Calculated properties

formula, system, method, remark, quadrupole coupling C_Q of ⁷¹Ga [MHz], field-gradient asymmetry η
"a-InGaZnO4 (low density, 5.24 g/cc)", "Ga atom (bonded to 4 O; 3.69 Å from the defect) at an O vacancy holding two H (charge +2; as one H on metal and a hydroxyl; the missing O was bonded to 2 Ga and 2 Zn; nearest metals Ga at 1.8 Å, Ga at 1.9 Å, Zn at 2.6 Å, Zn at 3.4 Å and Zn at 3.6 Å)", r2SCAN meta-GGA, such values missed their lab check; a learned potential made the glass; includes a lasting rearrangement of the glass, -7.3, 0.64